DFT results

Quantum ESPRESSO (PBE, charged gate) predicts that H|Si1Ge2Si1|H at +0.5% strain with 4×10¹² electrons per cm² has a Stark contribution to the band-gap shift of -61 meV, a gate voltage of 1.36 V and a capacitance-equivalent oxide thickness of 1.84 nm.
r2SCAN predicts that TbAl2C2H (R-3m) (remark: 4f moments left out) has a magnetic moment per atom of 0.00 μB/atom.